Simulation summary

- orthorhombic BaZn₂O₃ [#71]: DFT (r2SCAN) density 6.59 g/cm³, energy above competing phases 23 meV/atom, cohesive energy 4.28 eV/atom
- ZnBe2Te3 [Imm2]: r2SCAN+rVV10 density 5.34 g/cm³, energy above competing phases 9 meV/atom, cohesive energy 3.30 eV/atom
- orthorhombic PaMg₂Rh₃ [#65]: DFT (r2SCAN) density 9.62 g/cm³, energy above competing phases -47 meV/atom, cohesive energy 5.11 eV/atom, states at Fermi level 0.24 per eV per atom
- triclinic Al₁₁O₁₅N [#1]: DFT (r2SCAN) density 3.69 g/cm³, energy above competing phases 53 meV/atom, cohesive energy 6.35 eV/atom